Within hybrid DFT (HSE06), the Cu2NiSr (11-20) surface in R3m (8.2 Å thick film) is found to have a calculated bandgap energy of 0.0 eV. Within DFT (r2SCAN), the GaZn2LaGe (010) surface in Imm2 (6.4 Å thick film) is found to have a ⟨dNN⟩ of 2.683 Å, a film thickness (nucleus to nucleus) of 4.899 Å and a minimum interatomic distance of 2.498 Å. Within hybrid DFT (HSE06), the M'-gadolinium tantalate (010) surface (10.9 Å thick film) (remark: doubtful: the k-points may have missed a band edge, or a crossing of bands) is found to have an E_vac − E_CBM of 2.8 eV. A neutral vacancy on the tellurium sublattice (next to 3 Mo) in Mo3WS2Te6 in Imm2 (24-atom cell, chemical potentials of the pure elements) was studied in r2SCAN+rVV10, where its formation energy equals 2.9 eV.